Simulation summary

The (001) surface of Sn4SbSe7 (Cm) was studied in RPBE (remark: relaxed again to a c axis 22% longer than its try's), where its E_ads of CO (RPBE) equals -0.03 eV, its E_ads of COOH (RPBE) equals 0.21 eV and its difference in adsorption energies ΔΔE_ads(CO − COOH) at the RPBE level equals -0.24 eV.
The (100) surface of Ca5Sn2As6 (Pbam) was studied in RPBE, where its E_ads of CO (RPBE) equals -0.32 eV.
Within RPBE, the (121) surface of GdVO3 (Pnma) is found to have an E_ads of CO (RPBE) of -0.739 eV.
Ta2Be3 (Cmcm) was studied in RPBE (remark: −2.94 eV and −2.39 eV on other faces), where its E_ads of CO (RPBE) equals -2.08 eV.
A (10-10)-oriented surface of Ti2SiN (P6_3/mmc) was studied in RPBE, where its E_ads of CO (RPBE) equals -0.87 eV.
Within RPBE, a (0 0 1)-oriented surface of Ca3Ni2Ga3 (Cmcm) (slab: large) is found to have an E_ads of CO (RPBE) of -1.57 eV.
A (1 1 0)-oriented surface of BaPdGe2 (Cmcm) was studied in RPBE, where its E_ads of CO (RPBE) equals -0.55 eV.
Within RPBE, a (1 1 0)-oriented surface of tetragonal MoGe2 is found to have an E_ads of CO (RPBE) of -1.69 eV.
Within RPBE, a (0 0 1)-oriented surface of Ti3Rh2Cd3 (P4/mmm) (slab: large) is found to have an E_ads of CO (RPBE) of -0.097 eV.
The (110) surface of rock-salt SnSe (Fm-3m) was studied in RPBE, where its E_ads of CO (RPBE) equals -0.03 eV.
Within RPBE, a (1 1 1)-oriented surface of CsK2 (Fd-3m) (remark: relaxed again to a volume 9% larger than its try's) is found to have an E_ads of CO (RPBE) of -0.11 eV, an E_ads of COOH (RPBE) of -0.95 eV and a difference in adsorption energies ΔΔE_ads(CO − COOH) at the RPBE level of 0.85 eV.
A (0 0 1)-oriented surface of Pd5Au7 (C2/m) was studied in RPBE, where its E_ads of CO (RPBE) equals -1.21 eV, its E_ads of COOH (RPBE) equals -0.33 eV and its difference in adsorption energies ΔΔE_ads(CO − COOH) at the RPBE level equals -0.88 eV.
Within RPBE, the (010) surface of Pt4Si (Cmmm) (slab: large) is found to have an E_ads of CO (RPBE) of -1.275 eV.
Within RPBE, a (0 1 0)-oriented surface of MgTi4N5 (Immm) is found to have an E_ads of CO (RPBE) of -0.29 eV.
The (103) surface of Y2Ru5Ga9 (I4/mmm) was studied in RPBE, where its E_ads of CO (RPBE) equals -2.01 eV.
Within RPBE, a (1 1 0)-oriented surface of BiGa3Te2 (I4/mmm) (remark: relaxed again to a volume 9% larger than its try's) is found to have an E_ads of CO (RPBE) of -0.04 eV, an E_ads of COOH (RPBE) of 0.26 eV and a difference in adsorption energies ΔΔE_ads(CO − COOH) at the RPBE level of -0.30 eV.
Mg6Pt5Cu (P2/m) was studied in RPBE, where its E_ads of CO (RPBE) equals -1.056 eV.
A (0 1 0)-oriented surface of ZrCoAs (Pnma) was studied in RPBE, where its E_ads of CO (RPBE) equals -2.17 eV.
A (0 0 1)-oriented surface of SrCaNi (P2_1/m) was studied in RPBE, where its E_ads of CO (RPBE) equals -0.62 eV.
Within RPBE, a (1 1 0)-oriented surface of ordered In0.75Ga0.25Te (I-42m) (remark: relaxed again to a volume 13% larger than its try's) is found to have an E_ads of CO (RPBE) of -0.02 eV, an E_ads of COOH (RPBE) of 0.63 eV and a difference in adsorption energies ΔΔE_ads(CO − COOH) at the RPBE level of -0.66 eV.
A (0 0 1)-oriented surface of TiRhAl5 (P4/mmm) was studied in RPBE, where its E_ads of CO (RPBE) equals -1.21 eV.